Simulation summary

At the DFT (r2SCAN) level, In1 N4 Sc1 Y2 [Fmmm] shows a volume of 13 Å³/atom.
At the rVV10 level, C<sub>18</sub>H<sub>12</sub>P<sub>4</sub> [P-1] shows a formation energy of 0.1 eV/atom.
According to DFT (r2SCAN), Cs2 Hf1 Na2 S4 [C222] has a volume of 34 Å³/atom.
According to hybrid DFT (HSE06), AlB6As7 [R3] has a computed smallest direct gap of 2.959 eV.